formula & symmetry & case & functional & formation energy of a vacancy of the most electronegative species [eV] & vacancy-induced change in total magnetic moment [μ_B] \\
\hline
In5As3Se3 & Pmm2 & neutral Se vacancy & DFT (r2SCAN) & 1.45 & 0.00 \\
wolframite-type ScNbO4 & P2/c & neutral O vacancy & hybrid DFT (HSE06) & 5.94 & 0.00 \\
Fe3Co7 intermetallic & C2/m & neutral Co-site vacancy (V_Co) & DFT (r2SCAN) & 1.82 & -1.81 \\